Simulation summary

CuFeSb in P4/nmm by DFT-r2SCAN -> density of states within about 0.2 eV of the Fermi energy 0.380 states/eV per atom, degree of spin polarisation around EF -22.86 %, Hill shear modulus 45.33 GPa, aggregate Young's modulus Y (VRH) 119.0 GPa, elastic tensor component C11 151.4 GPa, elastic tensor component C12 99.58 GPa
In3PSb2 in P4/mmm, No. 123 by OFR2 -> density of states within about 0.2 eV of the Fermi energy 0.527 states/eV per atom